* glassy InGaZnO4, In atom (bonded to 5 O; 3.31 Å from the defect) at an O vacancy holding one H (charge -1; as H on metal; the missing O was bonded to 1 Ga and 2 Zn; nearest metals Zn at 1.9 Å, Ga at 2.0 Å, Zn at 2.1 Å, Ga at 2.6 Å and Zn at 2.9 Å): DFT (r2SCAN) (remark: such values missed their lab check, which had only other elements; a learned potential made the glass; metals trap two of the electrons, and in HSE06 such forms are almost never as stable as charge +1; includes a lasting rearrangement of the glass) ¹¹⁵In C_Q -137 MHz, asymmetry parameter of the nuclear quadrupole interaction 0.55
* amorphous In-Ga oxide (In:Ga = 3:1), In atom (bonded to 5 O; to 6 O without the defect; 3.99 Å from the defect) at an O vacancy holding one H (charge +1; as H on metal; the missing O was bonded to 1 In and 2 Ga; nearest metals Ga at 1.7 Å, In at 2.2 Å, Ga at 2.4 Å, Ga at 2.7 Å and Ga at 3.5 Å): DFT (r2SCAN) (remark: such values missed their lab check, which had only other elements; a learned potential made the glass) ¹¹⁵In C_Q 204 MHz, asymmetry parameter of the nuclear quadrupole interaction 0.32
* amorphous In-Ga-Zn-O (In:Ga:Zn = 3:1:2), In atom (neighbours O at 2.07, 2.09, 2.11, 2.18 and 2.21 Å; nearest metal In at 3.17 Å; 2.94 Å from the defect) at interstitial H (charge +1; as a hydroxyl; nearest metals Zn at 2.2 Å, Ga at 2.5 Å, In at 2.6 Å, In at 2.9 Å and In at 2.9 Å): LAK on r2SCAN geometries (remark: such values missed their lab check, which had only other elements; a learned potential made the glass) ¹¹⁵In C_Q 268 MHz, asymmetry parameter of the nuclear quadrupole interaction 0.42
* amorphous In-Ga-Zn-O (In:Ga:Zn = 10:1:1), In atom (bonded to 5 O; 3.31 Å from the defect) at an O vacancy holding one H (charge +1; as H on metal; the missing O was bonded to 3 In and 1 Zn; nearest metals In at 2.1 Å, In at 2.2 Å, Zn at 2.4 Å, In at 2.8 Å and In at 3.4 Å): HSE06 on r2SCAN geometries (remark: such values missed their lab check, which had only other elements; a learned potential made the glass) ¹¹⁵In C_Q 318 MHz
* amorphous In-Ga-Zn oxide (In:Ga:Zn = 4:1:1), In atom (bonded to 6 O; 2.91 Å from the defect) at interstitial H (charge -1; as a hydroxyl; nearest metals In at 2.4 Å, Zn at 2.5 Å, In at 2.5 Å, In at 2.8 Å and In at 2.9 Å): DFT (r2SCAN) (remark: such values missed their lab check, which had only other elements; a learned potential made the glass; metals trap two of the electrons, and in HSE06 such forms are almost never as stable as charge +1; includes a lasting rearrangement of the glass) ¹¹⁵In C_Q 153 MHz, asymmetry parameter of the nuclear quadrupole interaction 0.66
* amorphous In-Ga-Zn-O (In:Ga:Zn = 2:1:1), In atom (bonded to 5 O and 1 H; to 6 O without the defect; 2.09 Å from the defect) at an O vacancy holding two H (charge 0; as two H on metals; the missing O was bonded to 4 In; nearest metals In at 1.9 Å, In at 2.4 Å, In at 2.6 Å, In at 3.5 Å and In at 3.6 Å): HSE06 on r2SCAN geometries (remark: such values missed their lab check, which had only other elements; a learned potential made the glass; includes a lasting rearrangement of the glass) ¹¹⁵In C_Q -313 MHz
* amorphous In-Zn oxide (In:Zn = 1:1), In atom (neighbours O at 2.06, 2.10, 2.11, 2.14 and 2.17 Å; nearest metal Zn at 3.03 Å; 2.34 Å from the defect) at an O vacancy (charge +2; the missing O was bonded to 4 In; nearest metals In at 2.3 Å, In at 2.3 Å, In at 2.3 Å, In at 2.5 Å and In at 3.3 Å): DFT (r2SCAN) (remark: such values missed their lab check, which had only other elements; a learned potential made the glass; the structure isn't a minimum in HSE06; includes a lasting rearrangement of the glass) ¹¹⁵In C_Q 209 MHz, asymmetry parameter of the nuclear quadrupole interaction 0.42
* glassy In2O3, In atom (bonded to 5 O at 2.08 to 2.26 Å), defect-free, quenched sample 2: r2SCAN with semicore states (remark: such values missed their lab check, which had only other elements; a learned potential made the glass) ¹¹⁵In C_Q -132 MHz